Task: estimate the HSE result for Zn₃Cd₃S₂Se₄ (P3m1) (+0.8% uniaxial strain along [1-100]).
Answer: wavenumber of the lowest-lying optical phonon at the Brillouin zone centre (negative if imaginary) 25.94 cm-1

Task: estimate the GGA-PBEsol result for Ga₂AlN₃ (gallium aluminum nitride) (P3m1) (at 5 GPa) (remark: without LO-TO splitting).
Answer: top zone-centre optical mode 769 cm-1